First-principles data

Crystal	Symmetry	Functional	ΔE_f [eV/atom]
Ti2InP	P63/mmc	MACE-MPA-0 (machine-learned potential)	-0.7